Computed values

amorphous In-Zn oxide (In:Zn = 1:1), O atom (bonded to 3 In; to 4 In without the defect; 3.57 Å from the defect) at interstitial H (charge +1; as a hydroxyl; nearest metals In at 2.6 Å, In at 2.6 Å, In at 2.7 Å, In at 2.8 Å and In at 2.8 Å) / LAK on r2SCAN geometries (remark: such values missed their lab check; a learned potential made the glass; includes a lasting rearrangement of the glass) / ¹⁷O quadrupole coupling constant (C_Q): 4.59 MHz
a-In–Ga–Zn–O with cation ratio In:Ga:Zn = 1:1:2, O atom (bonded to 2 In and 1 Zn; to 2 In and 2 Zn without the defect; 3.64 Å from the defect) at an O vacancy (charge +2; the missing O was bonded to 2 Ga and 1 Zn; nearest metals Ga at 1.7 Å, Zn at 1.9 Å, Ga at 1.9 Å, Zn at 3.3 Å and In at 3.3 Å) / r2SCAN (remark: such values missed their lab check; a learned potential made the glass; the structure isn't a minimum in HSE06; includes a lasting rearrangement of the glass) / ¹⁷O quadrupole coupling constant (C_Q): 3.85 MHz / ηQ: 0.67
a-In–Ga–Zn–O with cation ratio In:Ga:Zn = 10:1:1, O atom (bonded to 3 In; 3.44 Å from the defect) at interstitial H (charge +1; as a hydroxyl; nearest metals Ga at 2.4 Å, In at 2.6 Å, In at 2.9 Å, In at 3.1 Å and In at 3.3 Å) / LAK on r2SCAN geometries (remark: such values missed their lab check; a learned potential made the glass; includes a lasting rearrangement of the glass) / ¹⁷O quadrupole coupling constant (C_Q): 4.85 MHz
a-In–Ga–Zn–O with cation ratio In:Ga:Zn = 5:1:3, O atom (bonded to 4 In; 2.50 Å from the defect) at an O vacancy (charge +2; the missing O was bonded to 2 In and 2 Zn; nearest metals In at 2.4 Å, Zn at 2.5 Å, Zn at 2.5 Å, In at 2.7 Å and Zn at 3.0 Å) / r2SCAN (remark: such values missed their lab check; a learned potential made the glass) / ¹⁷O quadrupole coupling constant (C_Q): 3.82 MHz / ηQ: 0.22